Computed values

When the helium–sodium neutral-atom pair in isolation (zero of energy at infinitely separated atoms, lowest electronic state obtained) is calculated with scalar-relativistic r2SCAN (remark: not checked against measurements), the pair potential V(r) at r = 0.25 Å is 360.1 eV, the pair potential V(r) at r = 0.3 Å is 243.4 eV, the pair potential V(r) at r = 0.35 Å is 173.6 eV, the pair potential V(r) at r = 0.4 Å is 130.1 eV, the pair potential V(r) at r = 0.45 Å is 101.8 eV and the pair potential V(r) at r = 0.5 Å is 82.29 eV. We ran rev-vdW-DF2 on chlorine adatom on the silicon-terminated Mo3Si(110) surface (remark: this method missed its lab check) and found that its adsorption energy E_ads (negative = bound) is -3.34 eV and its E_form using HCl gas and H2 gas as references is -1.07 eV. We ran RPBE//rev-vdW-DF2 on the reaction Al(CH3CH(CH2)CH3)* → Al* + CH3CH(CH2)CH3* on Al-terminated γ-TiAl(110) (remark: this method puts whole depositions too far uphill) and found that its reaction energy with each species adsorbed separately is 1.12 eV. We ran rev-vdW-DF2 on C2H2(ads) → 2 CH(ads) on Rh(111) with 4.0 preadsorbed C atoms per nm² (slab area 1.01 × 10⁻¹⁴ cm² per cell) (remark: not checked against measurements) and found that its reaction energy with each species adsorbed separately is -0.19 eV. We ran r2SCAN + a Boltzmann size-effect model on L12 ScIr3 (single-crystalline, specularity parameter p = 0, average over crystal orientations) (remark: not checked against measurements; its bulk resistivity comes from a calculation that missed its lab check) and found that its thin-film resistivity at 295 K and 5 nm thickness is 28.1 μΩ·cm, its thin-film resistivity at 295 K and 10 nm thickness is 24.6 μΩ·cm, its thin-film resistivity at 295 K and 20 nm thickness is 22.8 μΩ·cm and its thin-film resistivity at 295 K and 50 nm thickness is 21.9 μΩ·cm. We ran r2SCAN+rVV10 on rev-vdW-DF2 geometries on one V atom on free-standing monolayer 1H-NbS2 with two S vacancies, one in each face and as close as they can be (remark: not checked against measurements; noisy, as this method makes the sheet falsely magnetic) and found that its permeation barrier across the sheet, referenced to the landing site is 2.40 eV. We ran rev-vdW-DF2 on CH3CC adsorbed on Sc/Si-terminated ScSi(010) (axes c < a < b) and found that its shortest C-Si distance (adsorbate C, surface Si) is 1.92 Å, its shortest C-Sc distance (adsorbate C, surface Sc) is 2.31 Å, its maximum C–C bond distance in the adsorbate is 1.51 Å and its longest carbon-hydrogen bond length in the adsorbate is 1.11 Å. When AsOI⁻ formation by gas-phase elimination of atomic I from AsOI2⁻ is calculated with ωB97M-V//ωB97X-D3(BJ) (remark: not checked against measurements), the dissociation energy (T = 0 K) is 2.45 eV. When a Zn atom (neighbours O at 1.95 and 2.02 Å; H at 1.75 Å; nearest metal In at 2.54 Å; 1.55 Å from the defect) at an O vacancy holding one H (charge -1; as H on metal; the missing O was bonded to 2 In, 1 Ga and 1 Zn; nearest metals Zn at 1.6 Å, In at 2.0 Å, In at 2.7 Å, Ga at 3.3 Å and Zn at 3.4 Å) in amorphous InGaZnO4 of low density (5.53 g/cm³) is calculated with LAK ΔSCF on r2SCAN geometries (remark: not checked against measurements; a learned potential made the glass; metals trap two of the electrons, and in HSE06 such forms are almost never as stable as charge +1; includes a lasting rearrangement of the glass; without the cell's charged background, about 0.2 eV higher per unit of positive charge), the Zn 2p binding energy relative to the average for zinc in the defect-free film is 0.15 eV. When the gas-phase reaction RhCp(CO)(PEt3) → RhCp(PEt3) + CO is calculated with a collision-limit estimate on CCSD(T)//PBE0-D3(BJ) (remark: not checked against measurements; a ground state's spin is unsure), the log10 of an upper bound on the high-pressure rate constant in s⁻¹ at 200 °C is -8.6, the log10 of an upper bound on the high-pressure rate constant in s⁻¹ at 300 °C is -4.0 and the log10 of an upper bound on the high-pressure rate constant in s⁻¹ at 400 °C is -0.7. We ran B2GP-PLYP-D3(BJ)//ωB97X-D3(BJ) on the gas-phase dissociative electron attachment e⁻ + WF5(OSiMe3) → WF4(OSiMe3)⁻ + F (remark: not checked against measurements; a ground state's spin is unsure) and found that its thermochemical onset at 0 K is 3.39 eV. When an F atom (in F5W; bonded to W; accepting an H bond from O; one of 5 alike) of the adsorbed product of the step O-H* + WF6 → O-WF5* + HF on α-cristobalite SiO2(101) with 4.9 single silanols per nm² (coverage 0.61 per nm²) is calculated with PBEsol ΔSCF on r2SCAN+rVV10 geometries (remark: its lab check passed, but had no case like this; the product may have lower forms; less sure, as electrons probably drifted into a level that the hole pulls down), the fluorine 1s ionisation energy referred to the adsorbate-free surface's vacuum level after calibration against a single measured line is 692.07 eV. We ran PBEsol (partly with r2SCAN force constants) + T-matrix and Boltzmann transport on interstitial Mg in corundum (Al2O3) (charge state +2, free-carrier scattering neglected, directionally averaged) (remark: the same calculation in r2SCAN missed its lab check on dopants that give free carriers; the defect's scattering is probably a little low) and found that its κL at room temperature with 1 × 10¹⁷ defects/cm³ is 36.5 W m⁻¹ K⁻¹, its lattice thermal conductivity at room temperature for a defect concentration of 1 × 10¹⁸ cm⁻³ is 36.4 W m⁻¹ K⁻¹, its lattice thermal conductivity κl (300 K, 1e19 defects/cm³) is 35.5 W m⁻¹ K⁻¹, its κL at room temperature with 1 × 10²⁰ defects/cm³ is 29.9 W m⁻¹ K⁻¹ and its lattice thermal conductivity at room temperature for a defect concentration of 1 × 10²¹ cm⁻³ is 17.6 W m⁻¹ K⁻¹. We ran LAK on r2SCAN geometries on an O atom (bonded to 2 In, 1 Ga and 1 Zn; 3.84 Å from the defect) at interstitial H (charge -1; as H on metal; nearest metals Zn at 1.6 Å, Ga at 1.8 Å, In at 3.1 Å, Ga at 3.2 Å and Ga at 3.2 Å) in amorphous In-Ga-Zn oxide (In:Ga:Zn = 1:2:1) (remark: such values missed their lab check; a learned potential made the glass; usually not the lowest form at this charge) and found that its NQCC C_Q for ¹⁷O is 3.21 MHz. When an O atom (bonded to 2 In and 1 Ga at 1.79 to 2.19 Å) in amorphous phase of In-Ga-Zn-O with 4:2:3 cation stoichiometry (sample 6, generated by quenching, no defect introduced) is calculated with LAK on r2SCAN geometries (remark: such values missed their lab check; a learned potential made the glass), the NQCC C_Q for ¹⁷O is -4.09 MHz. When a parallel bilayer of WS2 in AbA BcB stacking (under a vertical pressure of 2 GPa, sites lettered from the bottom, anions in capitals) is calculated with rev-vdW-DF2 with spin-orbit coupling (remark: not checked against measurements), the theoretical electronic band gap is 1.13 eV.